First-principles data

Compound & Space group & Functional & Calculated E$_{gap}$ [eV] \\
\hline
MgBeCd$_2$Te$_4$ & P3m1, No. 156 & PBEsol+D3(BJ) & 1.2 \\